Simulation summary

At the r2SCAN+SOC level, YbCuBi (P63mc) (remark: The undoped crystal's own electrons and holes change the coefficient by 10 μV/K or more up to 10²¹ per cm³ at 300 K, up to 10²¹ at 600 K and up to 10²¹ at 900 K, and the second set's often at heavier doping and lower temperature too. Those values, of which some even have their sign reversed, hang on the overlap, and on giving electrons and holes the same relaxation time. r2SCAN can close a real gap. HSE06 gives these bands no gap) shows an intrinsic carrier density at room temperature of 7.7e+20 cm⁻³, an intrinsic carrier density at 600 K of 1.4e+21 cm⁻³ and an intrinsic carrier density at 900 K of 2.1e+21 cm⁻³.

According to r2SCAN, monoclinic ZnAuF6 (P21/c) has a phonon contribution to the Helmholtz free energy (T = 50 K) of 48 meV atom⁻¹, a phonon contribution to the Helmholtz free energy (T = 100 K) of 45 meV atom⁻¹, a phonon contribution to the Helmholtz free energy (T = 200 K) of 31 meV atom⁻¹, a phonon contribution to the Helmholtz free energy (T = 298 K) of 8 meV atom⁻¹, a phonon contribution to the Helmholtz free energy (T = 600 K) of -103 meV atom⁻¹ and a phonon contribution to the Helmholtz free energy (T = 1000 K) of -307 meV atom⁻¹.

According to HSE06+SOC, n-type carriers in orthorhombic BaCu2P4 (Fddd) has a Seebeck coefficient S at T = 600 K and doping concentration 1e+18 cm⁻³ of -2 μV/K, a Seebeck coefficient S at T = 600 K and doping concentration 1e+19 cm⁻³ of -5 μV/K, a Seebeck coefficient S at T = 600 K and doping concentration 1e+20 cm⁻³ of -29 μV/K and a Seebeck coefficient S at T = 600 K and doping concentration 1e+21 cm⁻³ of -50 μV/K.

At the r2SCAN+rVV10 level, monoclinic C2H5N3OS (P21/c) shows an ω_max of 3541 cm⁻¹, a zone-center wavenumber νLO of the highest longitudinal mode of 3541 cm⁻¹, an average phonon frequency ⟨ω⟩ of 1092 cm⁻¹, a Debye temperature θD from the average phonon frequency of 2094 K, a largest frequency gap in the phonon band structure of 1324 cm⁻¹ and a zero-point energy of 203.0 meV atom⁻¹.

According to r2SCAN+U, FeRuO4 (P21/c) has a magnetic moment per atom of 0.00 μB per atom.

According to r2SCAN and r2SCAN+rVV10, orthorhombic SrCa2Te3 (Immm) has a high-frequency relative permittivity of 5.74, a vibrational part of the static dielectric constant of 5.40, an optical index n of 2.40, a birefringence magnitude of 0.001, a normal-incidence reflectivity from ε∞ of 0.169 and a clamped-ion polarisability of 29.5 Å³ per formula unit.

At the r2SCAN level, Ti3Cu4 (I4/mmm) (remark: without LO-TO splitting) shows an ω_max(Γ) of 322 cm⁻¹.

According to r2SCAN, monoclinic Ca2Si5N8 (Cc) has an rms vibrational amplitude of calcium along a single axis at T = 0 K of 0.050 Å, an rms vibrational amplitude of silicon along a single axis at T = 0 K of 0.039 Å and an rms vibrational amplitude of nitrogen along a single axis at T = 0 K of 0.052 Å.

According to r2SCAN, cubic RuSe2 (Pa-3) (at 300 K) has a 50% quantile of the κL-weighted phonon frequency distribution for a 100 nm grain size of 119 cm⁻¹ and a 90% quantile of the κL-weighted phonon frequency distribution for a 100 nm grain size of 196 cm⁻¹.

According to r2SCAN+U, rhombohedral Ba2CaNi3F12 (R-3m) (remark: has imaginary modes; without LO-TO splitting) has an ω_max(Γ) of 541 cm⁻¹.

According to r2SCAN+rVV10, rhombohedral CrSiTe3 (R-3) has an average phonon frequency of the Cr atoms of 200 cm⁻¹, an average phonon frequency of the Si atoms of 336 cm⁻¹ and an average phonon frequency of the Te atoms of 108 cm⁻¹.

At the r2SCAN level, orthorhombic LiZnAsO4·H2O (Pna21) shows an average phonon frequency of the Li atoms of 429 cm⁻¹, an average phonon frequency of the Zn atoms of 185 cm⁻¹, an average phonon frequency of the H atoms of 1669 cm⁻¹, an average phonon frequency of the As atoms of 330 cm⁻¹ and an average phonon frequency of the O atoms of 441 cm⁻¹.